Computed values

La2BiSbO8 (I-4, tetragonal); SevenNet-0 (machine-learned potential); largest normal-mode wavenumber at the simulation cell's Brillouin-zone center 634.0 cm⁻¹
Mg2Zr2Zn, (001) surface slab, ≈10-Å-thick layer with the outermost Mg substituted by In, indices in the ordered crystal's lattice basis; r²SCAN; work function 4.2 eV
Nb2VC2 (P4/mbm, tetragonal); PET-MAD-S 1.6 (machine-learned potential); E_f -0.4 eV per atom
Ag2UF8 (I4/mmm); r²SCAN; mean atomic volume 16 A^3/atom
Lu2Ge2O7 (lutetium pyrogermanate) (C2/m, monoclinic); GGA-PBEsol; CBM effective mass 0.40 m₀
ZrSe3 (zirconium triselenide) (P21/m, monoclinic), Cu-for-Zr substitution (CuZr), substituted fraction x = 1/8; rVV10; substitution energy 5.1 eV
In5Ga2P4As3 (Cm, monoclinic), neutral missing As atom (VAs) (next to 1 Ga and 3 In), pure-element reservoirs, 42-atom supercell; GGA-PBEsol (remark: doubtful); formation energy E_f 2.3 eV
In2Al3PAs4 (P1, triclinic), Te-for-P substitution (TeP), substituted fraction x = 1/4; HSE (remark: doubtful: it includes the strain energy of another functional's geometry); substitution energy 1.4 eV
Mn2ZrGe2, (100) film, about 8 Å thick (on the ordered crystal's own axes), with Ti for the outermost Mn; GGA-PBEsol; D(E) averaged from about 0.2 eV below to about 0.2 eV above EF 0.777 states/eV per atom; near-EF spin polarization -11.49 %; largest on-site spin moment 0.555 Bohr magnetons
InGaAl2P4 (Pmm2); r²SCAN; lattice parameter a 3.937 Å; b-axis lattice constant 7.900 Å; c-axis length 5.567 Å
Sn2Pb3Se5S (C2/m, monoclinic); HSE; D(E) averaged from about 0.4 eV below to about 0.4 eV above EF 0.167 states/eV per atom
CrRh5(010) surface (Cmmm, orthorhombic), d_slab = 22.4 Å; GGA-PBEsol; work function 5.0 eV
breathing pyrochlore CuInCr4S8, P-for-S substitution (PS) (next to 3 Cr and 1 In), substituted fraction x = 1/16; HSE (remark: doubtful: it includes the strain energy of another functional's geometry); substitution energy 2.2 eV
CrMn3Te8 (R-3m, rhombohedral); HSE (remark: doubtful: it includes the strain energy of another functional's geometry); E_f -0.3 eV per atom
Sc2NiAl(110) surface (P4/mmm, tetragonal), d_slab = 9.1 Å; HSEsol; work function 3.8 eV
V5BGe3 (P63/mcm), Al substituting for B, 1 in 4; r2SCAN+SOC; D(E) averaged from about 0.4 eV below to about 0.4 eV above EF 0.691 states/eV per atom
Pb4Cd2Se5Te(10-10) surface (P-3m1, trigonal), d_slab = 11.0 Å; LAK; calculated band gap 1.1 eV
RbK4CuSb2 (R-3m, rhombohedral); r2SCAN+D4; mean atomic volume 36 A^3/atom
LiAlP2S6, Se-for-P substitution (SeP) in a sheet, substituted fraction x = 1/8; GGA-PBEsol; lattice parameter a 6.774 Å; b-axis lattice constant 10.40 Å; thickness between the outermost atoms 3.173 Å; avg. dopant–NN distance (4 neighbors) 2.328 Å; relative change in area per atom 1.486 %
LaTaO4 (lanthanum tantalate) (C2/c, monoclinic); MS2 (remark: doubtful: it includes the strain energy of another functional's geometry); E_f -3.4 eV per atom
PbCdBr2I2 (C2/m, monoclinic); PET-MAD-S 1.6+D3(BJ) (machine-learned potential); G_Hill 8.07 GPa; Hill Young's modulus EH 20.58 GPa; Poisson's ratio (Voigt–Reuss–Hill average) 0.276
Mn3Co (P63/mmc, hexagonal); PET-OMat-S (machine-learned potential); mean atomic volume 11 A^3/atom
MgRuNiAl (F-43m, cubic); mBEEF; D(E) averaged from about 0.4 eV below to about 0.4 eV above EF 0.383 states/eV per atom
ordered W0.375Mo0.625 (Pmm2, orthorhombic); mBEEF; D(E) averaged from about 0.4 eV below to about 0.4 eV above EF 0.542 states/eV per atom